Computed values

r²SCAN gives S substituting Co at the Σ3 (112)[1-10] symmetric tilt GB in Fm3̄m fluorite CoSi2 (one solute atom per 1.04 nm²) (remark: not checked against measurements) a segregation energy from a substitutional site in bulk CoSi2 (negative if bound) (most stable site) of -0.54 eV.
r²SCAN predicts that Cl substituting for Co at the coincidence interface of Si-terminated CoSi2(111) with β-Si3N4(0001) (substituting on the most compressed Co site, one solute atom per 0.49 nm², matched at 4:1 surface cells, rotated by 0°, Si3N4 strained by -1.2% and -1.2%) (remark: not checked against measurements; an idealized interface, with no sites tried inside the Si3N4) has a segregation energy from a substitutional site in bulk CoSi2 (negative if bound) of -0.06 eV.
PBEsol predicts that the S_Si substitutional defect at the coincidence-site-lattice interface of Si-terminated CoSi2(111) and Ru(0001) (one solute atom per 0.86 nm², matched at 7:13 surface cells, rotated by 5.2°, Ru strained by 2% and 2%) (remark: not checked against measurements; an idealized interface, with no sites tried inside the Ru) has a segregation energy from a substitutional site in bulk CoSi2 (negative if bound) (most stable site) of -0.50 eV.
r²SCAN gives Cl substituting for Co at the coincidence interface of Si-terminated CoSi2(111) with N-terminated WC-type TaN(0001) (one solute atom per 0.86 nm², matched at 7:12 surface cells, rotated by 10.9°, TaN strained by -2.2% and -2.2%) (remark: not checked against measurements; an idealized interface, with no sites tried inside the TaN; a lower structure may exist; the clean interface may be only metastable) a segregation energy from a substitutional site in bulk CoSi2 (negative if bound) (most stable site) of -1.65 eV.